First-principles data

| Compound | Case | Theory | Remark | Result |
|---|---|---|---|---|
| amorphous InGaZnO<sub>4</sub> | O atom (of a hydroxyl; neighbours Ga at 1.85 Å (which has 4 O), Ga at 2.01 Å (6 O); H at 1.006 Å; 1.01 Å from the defect) at interstitial H (charge -1; as a hydroxyl; nearest metals Ga at 2.2 Å, Ga at 2.5 Å, Ga at 2.7 Å, Zn at 2.8 Å and In at 3.0 Å) | DFT-r2SCAN | not checked against measurements; a learned potential made the glass; metals trap two of the electrons, and in HSE06 such forms are almost never as stable as charge +1; includes a lasting rearrangement of the glass; without the cell's charged background, about 0.2 eV higher per unit of positive charge; with the core hole its sign may differ | initial-state oxygen 1s core-electron binding energy minus its mean value in the film without defects -0.41 eV; change in the atom's initial-state O 1s binding energy on introducing the defect 0.63 eV |
| amorphous indium-zinc oxide (1:3 In:Zn) | O atom (bonded to 1 In and 3 Zn; 3.45 Å from the defect) at an O vacancy holding one H (charge -1; as H on metal; the missing O was bonded to 1 In and 3 Zn; nearest metals Zn at 1.5 Å, Zn at 1.7 Å, Zn at 1.8 Å, Zn at 2.6 Å and Zn at 2.9 Å) | DFT-r2SCAN | not checked against measurements; a learned potential made the glass; metals trap two of the electrons, and in HSE06 such forms are almost never as stable as charge +1; without the cell's charged background, about 0.2 eV higher per unit of positive charge; with the core hole its sign may differ | initial-state oxygen 1s core-electron binding energy minus its mean value in the film without defects 0.35 eV; change in the atom's initial-state O 1s binding energy on introducing the defect 0.31 eV |
| amorphous In-Ga-Zn oxide (In:Ga:Zn = 2:1:1) | O atom (bonded to 2 In and 1 Zn; to 3 In without the defect; 2.83 Å from the defect) at an O vacancy holding two H (charge 0; as two H on metals; the missing O was bonded to 4 In; nearest metals In at 1.9 Å, In at 2.4 Å, In at 2.6 Å, In at 3.5 Å and In at 3.6 Å) | DFT-r2SCAN | not checked against measurements; a learned potential made the glass; includes a lasting rearrangement of the glass; with the core hole its sign may differ | initial-state oxygen 1s core-electron binding energy minus its mean value in the film without defects -0.07 eV; change in the atom's initial-state O 1s binding energy on introducing the defect 0.27 eV |
| amorphous In-Ga-Zn-O (In:Ga:Zn = 1:1:2) | O atom (bonded to 2 In and 2 Zn; 3.91 Å from the defect) at an O vacancy holding one H (charge +1; as H on metal; the missing O was bonded to 1 In, 1 Ga and 2 Zn; nearest metals Zn at 1.6 Å, In at 2.0 Å, Ga at 2.5 Å, Zn at 3.1 Å and Zn at 3.3 Å) | DFT-r2SCAN | not checked against measurements; a learned potential made the glass; includes a lasting rearrangement of the glass; without the cell's charged background, about 0.2 eV higher per unit of positive charge; with the core hole its sign may differ | initial-state oxygen 1s core-electron binding energy minus its mean value in the film without defects 0.21 eV; change in the atom's initial-state O 1s binding energy on introducing the defect 0.07 eV |
| amorphous In-Ga-Zn-O (In:Ga:Zn = 3:1:1) | O atom (bonded to 3 In; 3.13 Å from the defect) at an O vacancy holding one H (charge +1; as H on metal; the missing O was bonded to 3 In and 1 Ga; nearest metals Ga at 1.7 Å, In at 2.3 Å, In at 2.6 Å, In at 2.7 Å and In at 3.3 Å) | DFT-r2SCAN | not checked against measurements; a learned potential made the glass; without the cell's charged background, about 0.2 eV higher per unit of positive charge; with the core hole its sign may differ | initial-state oxygen 1s core-electron binding energy minus its mean value in the film without defects -0.48 eV; change in the atom's initial-state O 1s binding energy on introducing the defect -0.04 eV |
| amorphous In-Ga-Zn oxide (In:Ga:Zn = 2:3:1) | O atom (bonded to 2 Ga and 1 Zn; 2.40 Å from the defect) at an O vacancy holding one H (charge -1; as H on metal; the missing O was bonded to 1 In and 2 Ga; nearest metals Ga at 2.0 Å, In at 2.1 Å, Ga at 2.2 Å, Ga at 2.6 Å and Ga at 3.4 Å) | DFT-r2SCAN | not checked against measurements; a learned potential made the glass; it may ionize in a larger cell; metals trap two of the electrons, and in HSE06 such forms are almost never as stable as charge +1; without the cell's charged background, about 0.2 eV higher per unit of positive charge; with the core hole its sign may differ | initial-state oxygen 1s core-electron binding energy minus its mean value in the film without defects -0.48 eV; change in the atom's initial-state O 1s binding energy on introducing the defect 0.09 eV |
| amorphous In-Ga-Zn-O (In:Ga:Zn = 10:1:1) | O atom (bonded to 4 In; 3.57 Å from the defect) at interstitial H (charge -1; as H on metal; nearest metals In at 1.8 Å, In at 1.9 Å, Ga at 3.1 Å, Ga at 3.3 Å and In at 3.3 Å) | DFT-r2SCAN | not checked against measurements; a learned potential made the glass; usually not the lowest form at this charge; includes a lasting rearrangement of the glass; without the cell's charged background, about 0.2 eV higher per unit of positive charge; with the core hole its sign may differ | initial-state oxygen 1s core-electron binding energy minus its mean value in the film without defects 0.57 eV; change in the atom's initial-state O 1s binding energy on introducing the defect -0.09 eV |
| amorphous gallium-zinc oxide (1:1 Ga:Zn) | O atom (bonded to 1 Ga and 3 Zn; 2.77 Å from the defect) at interstitial H (charge -1; as a hydroxyl; nearest metals Ga at 2.4 Å, Zn at 2.4 Å, Zn at 2.7 Å, Zn at 3.1 Å and Zn at 3.2 Å) | DFT-r2SCAN | not checked against measurements; a learned potential made the glass; metals trap two of the electrons, and in HSE06 such forms are almost never as stable as charge +1; includes a lasting rearrangement of the glass; without the cell's charged background, about 0.2 eV higher per unit of positive charge; with the core hole its sign may differ | initial-state oxygen 1s core-electron binding energy minus its mean value in the film without defects 0.55 eV; change in the atom's initial-state O 1s binding energy on introducing the defect 0.10 eV |
| amorphous In-Ga-Zn-O (In:Ga:Zn = 4:1:1) | O atom (bonded to 3 In; 2.59 Å from the defect) at an O vacancy holding one H (charge -1; as H on metal; the missing O was bonded to 4 In; nearest metals In at 1.8 Å, In at 2.0 Å, In at 2.6 Å, In at 2.8 Å and In at 3.4 Å) | DFT-r2SCAN | not checked against measurements; a learned potential made the glass; it may ionize in a larger cell; metals trap two of the electrons, and in HSE06 such forms are almost never as stable as charge +1; without the cell's charged background, about 0.2 eV higher per unit of positive charge; with the core hole its sign may differ | initial-state oxygen 1s core-electron binding energy minus its mean value in the film without defects -0.34 eV; change in the atom's initial-state O 1s binding energy on introducing the defect -0.13 eV |
| amorphous In-Ga-Zn-O (In:Ga:Zn = 4:2:3) | O atom (bonded to 2 In, 1 Ga and 1 Zn; 2.57 Å from the defect) at an O vacancy (charge +2; the missing O was bonded to 2 In and 2 Zn; nearest metals In at 2.2 Å, Zn at 2.3 Å, Zn at 2.4 Å, In at 2.5 Å and In at 3.4 Å) | DFT-r2SCAN | not checked against measurements; a learned potential made the glass; without the cell's charged background, about 0.2 eV higher per unit of positive charge; with the core hole its sign may differ | initial-state oxygen 1s core-electron binding energy minus its mean value in the film without defects 0.16 eV; change in the atom's initial-state O 1s binding energy on introducing the defect 0.58 eV |
| amorphous indium-gallium oxide (1:1 In:Ga) | O atom (bonded to 1 In and 2 Ga; 3.26 Å from the defect) at an O vacancy holding one H (charge +1; as H on metal; the missing O was bonded to 3 In and 1 Ga; nearest metals Ga at 1.8 Å, In at 2.3 Å, In at 2.4 Å, Ga at 3.2 Å and In at 3.3 Å) | DFT-r2SCAN | not checked against measurements; a learned potential made the glass; without the cell's charged background, about 0.2 eV higher per unit of positive charge; with the core hole its sign may differ | initial-state oxygen 1s core-electron binding energy minus its mean value in the film without defects -0.20 eV; change in the atom's initial-state O 1s binding energy on introducing the defect -0.21 eV |
| amorphous In-Ga-Zn-O (In:Ga:Zn = 5:1:3) | O atom (bonded to 2 In and 1 Ga; 3.84 Å from the defect) at interstitial H (charge -1; as a hydroxyl; nearest metals Ga at 2.4 Å, Ga at 2.5 Å, In at 2.6 Å, Zn at 3.0 Å and In at 3.1 Å) | DFT-r2SCAN | not checked against measurements; a learned potential made the glass; it may ionize in a larger cell; metals trap two of the electrons, and in HSE06 such forms are almost never as stable as charge +1; includes a lasting rearrangement of the glass; without the cell's charged background, about 0.2 eV higher per unit of positive charge; with the core hole its sign may differ | initial-state oxygen 1s core-electron binding energy minus its mean value in the film without defects -0.33 eV; change in the atom's initial-state O 1s binding energy on introducing the defect -0.04 eV |
| amorphous indium-gallium oxide (1:2 In:Ga) | O atom (bonded to 3 Ga; to 1 In and 3 Ga without the defect; 3.55 Å from the defect) at an O vacancy (charge +2; the missing O was bonded to 1 In and 2 Ga; nearest metals Ga at 1.7 Å, Ga at 1.9 Å, In at 2.2 Å, In at 3.2 Å and Ga at 3.5 Å) | DFT-r2SCAN | not checked against measurements; a learned potential made the glass; without the cell's charged background, about 0.2 eV higher per unit of positive charge; with the core hole its sign may differ | initial-state oxygen 1s core-electron binding energy minus its mean value in the film without defects 0.05 eV; change in the atom's initial-state O 1s binding energy on introducing the defect 0.19 eV |
| amorphous In-Ga-Zn-O (In:Ga:Zn = 2:1:2) | O atom (bonded to 2 In and 2 Ga; 2.83 Å from the defect) at an O vacancy holding two H (charge 0; as two H on metals; the missing O was bonded to 1 In, 1 Ga and 2 Zn; nearest metals Zn at 2.0 Å, Zn at 2.0 Å, Ga at 2.5 Å, In at 2.8 Å and Zn at 3.1 Å) | DFT-r2SCAN | not checked against measurements; a learned potential made the glass; includes a lasting rearrangement of the glass; with the core hole its sign may differ | initial-state oxygen 1s core-electron binding energy minus its mean value in the film without defects 0.29 eV; change in the atom's initial-state O 1s binding energy on introducing the defect 0.20 eV |
| amorphous In-Ga-Zn-O (In:Ga:Zn = 1:4:1) | O atom (bonded to 1 In, 1 Ga and 1 Zn; 1.87 Å from the defect) at interstitial H (charge -1; as a hydroxyl; nearest metals Ga at 2.4 Å, Zn at 2.5 Å, Zn at 2.5 Å, Ga at 2.8 Å and In at 3.0 Å) | DFT-r2SCAN | not checked against measurements; a learned potential made the glass; it may ionize in a larger cell; metals trap two of the electrons, and in HSE06 such forms are almost never as stable as charge +1; without the cell's charged background, about 0.2 eV higher per unit of positive charge; with the core hole its sign may differ | initial-state oxygen 1s core-electron binding energy minus its mean value in the film without defects -0.21 eV; change in the atom's initial-state O 1s binding energy on introducing the defect 0.24 eV |
| amorphous In-Ga-Zn oxide (In:Ga:Zn = 1:2:1) | O atom (bonded to 1 In, 1 Ga and 1 Zn; 3.55 Å from the defect) at an O vacancy holding one H (charge -1; as H on metal; the missing O was bonded to 1 In, 2 Ga and 1 Zn; nearest metals Ga at 1.6 Å, In at 1.8 Å, Ga at 2.1 Å, Zn at 2.6 Å and Zn at 3.6 Å) | DFT-r2SCAN | not checked against measurements; a learned potential made the glass; metals trap two of the electrons, and in HSE06 such forms are almost never as stable as charge +1; without the cell's charged background, about 0.2 eV higher per unit of positive charge; with the core hole its sign may differ | initial-state oxygen 1s core-electron binding energy minus its mean value in the film without defects -0.29 eV; change in the atom's initial-state O 1s binding energy on introducing the defect 0.16 eV |
| amorphous In-Ga-Zn-O (In:Ga:Zn = 5:1:6) | O atom (bonded to 3 In; 2.97 Å from the defect) at interstitial H (charge -1; as a hydroxyl; nearest metals Zn at 2.3 Å, In at 2.6 Å, In at 2.8 Å, Zn at 2.9 Å and In at 2.9 Å) | DFT-r2SCAN | not checked against measurements; a learned potential made the glass; it may ionize in a larger cell; metals trap two of the electrons, and in HSE06 such forms are almost never as stable as charge +1; without the cell's charged background, about 0.2 eV higher per unit of positive charge; with the core hole its sign may differ | initial-state oxygen 1s core-electron binding energy minus its mean value in the film without defects 0.02 eV; change in the atom's initial-state O 1s binding energy on introducing the defect 0.03 eV |
| amorphous indium-gallium oxide (1:5 In:Ga) | O atom (bonded to 3 Ga; 3.19 Å from the defect) at interstitial H (charge -1; as a hydroxyl; nearest metals Ga at 2.6 Å, Ga at 2.6 Å, In at 2.8 Å, Ga at 3.1 Å and Ga at 3.1 Å) | DFT-r2SCAN | not checked against measurements; a learned potential made the glass; metals trap two of the electrons, and in HSE06 such forms are almost never as stable as charge +1; without the cell's charged background, about 0.2 eV higher per unit of positive charge; with the core hole its sign may differ | initial-state oxygen 1s core-electron binding energy minus its mean value in the film without defects 0.23 eV; change in the atom's initial-state O 1s binding energy on introducing the defect 0.04 eV |
| amorphous Ga<sub>2</sub>O<sub>3</sub> | O atom (bonded to 3 Ga; 2.96 Å from the defect) (the lower in shift of 2 such) at an O vacancy (charge 0; the missing O was bonded to 3 Ga; nearest metals Ga at 1.2 Å, Ga at 1.9 Å, Ga at 2.5 Å, Ga at 3.3 Å and Ga at 3.4 Å) | DFT-r2SCAN | not checked against measurements; a learned potential made the glass; includes a lasting rearrangement of the glass; with the core hole its sign may differ | initial-state oxygen 1s core-electron binding energy minus its mean value in the film without defects 0.20 eV; change in the atom's initial-state O 1s binding energy on introducing the defect 0.18 eV |
| amorphous indium-gallium oxide (3:1 In:Ga) | O atom (bonded to 2 In and 1 Ga; 3.73 Å from the defect) at an O vacancy holding one H (charge +1; as H on metal; the missing O was bonded to 1 In and 2 Ga; nearest metals Ga at 2.1 Å, In at 2.3 Å, Ga at 2.7 Å, Ga at 3.3 Å and In at 3.5 Å) | DFT-r2SCAN | not checked against measurements; a learned potential made the glass; without the cell's charged background, about 0.2 eV higher per unit of positive charge; with the core hole its sign may differ | initial-state oxygen 1s core-electron binding energy minus its mean value in the film without defects -0.13 eV; change in the atom's initial-state O 1s binding energy on introducing the defect 0.03 eV |
| amorphous In-Ga-Zn oxide (In:Ga:Zn = 3:1:2) | O atom (bonded to 3 In and 1 Zn; 3.21 Å from the defect) at interstitial H (charge +1; as a hydroxyl; nearest metals Zn at 2.3 Å, Ga at 2.4 Å, Zn at 2.7 Å, In at 2.8 Å and Ga at 2.9 Å) | DFT-r2SCAN | not checked against measurements; a learned potential made the glass; without the cell's charged background, about 0.2 eV higher per unit of positive charge; with the core hole its sign may differ | initial-state oxygen 1s core-electron binding energy minus its mean value in the film without defects 0.23 eV; change in the atom's initial-state O 1s binding energy on introducing the defect 0.17 eV |
| amorphous In-Ga-Zn-O (In:Ga:Zn = 3:2:1) | O atom (neighbours In at 2.06 Å (which has 6 O), In at 2.12 Å (5 O), In at 2.13 Å (6 O), In at 2.18 Å (6 O)), melt-quench model no. 1, without defects | DFT-r2SCAN | not checked against measurements; a learned potential made the glass | initial-state oxygen 1s core-electron binding energy minus its mean value in the film without defects -0.46 eV |
| amorphous indium-zinc oxide (1:5 In:Zn) | O atom (bonded to 1 In and 2 Zn; 2.77 Å from the defect) at an O vacancy holding one H (charge -1; as H on metal; the missing O was bonded to 3 In; nearest metals In at 2.1 Å, In at 2.1 Å, In at 2.3 Å, In at 3.5 Å and Zn at 3.5 Å) | DFT-r2SCAN | not checked against measurements; a learned potential made the glass; it may ionize in a larger cell; metals trap two of the electrons, and in HSE06 such forms are almost never as stable as charge +1; without the cell's charged background, about 0.2 eV higher per unit of positive charge; with the core hole its sign may differ | initial-state oxygen 1s core-electron binding energy minus its mean value in the film without defects -0.59 eV; change in the atom's initial-state O 1s binding energy on introducing the defect -0.10 eV |
| amorphous In-Ga-Zn oxide (In:Ga:Zn = 1:1:4) | O atom (bonded to 3 In and 1 Zn; 3.76 Å from the defect) at interstitial H (charge -1; as a hydroxyl; nearest metals In at 2.4 Å, Zn at 2.5 Å, In at 2.6 Å, Zn at 2.6 Å and Ga at 3.5 Å) | DFT-r2SCAN | not checked against measurements; a learned potential made the glass; it may ionize in a larger cell; metals trap two of the electrons, and in HSE06 such forms are almost never as stable as charge +1; without the cell's charged background, about 0.2 eV higher per unit of positive charge; with the core hole its sign may differ | initial-state oxygen 1s core-electron binding energy minus its mean value in the film without defects -0.21 eV; change in the atom's initial-state O 1s binding energy on introducing the defect 0.10 eV |
| amorphous indium-gallium oxide (2:1 In:Ga) | O atom (bonded to 4 In; to 3 In without the defect; 2.76 Å from the defect) at interstitial H (charge -1; as H on metal; nearest metals In at 1.8 Å, In at 2.2 Å, In at 2.5 Å, In at 3.0 Å and In at 3.2 Å) | DFT-r2SCAN | not checked against measurements; a learned potential made the glass; usually not the lowest form at this charge; includes a lasting rearrangement of the glass; without the cell's charged background, about 0.2 eV higher per unit of positive charge; with the core hole its sign may differ | initial-state oxygen 1s core-electron binding energy minus its mean value in the film without defects -0.43 eV; change in the atom's initial-state O 1s binding energy on introducing the defect 0.14 eV |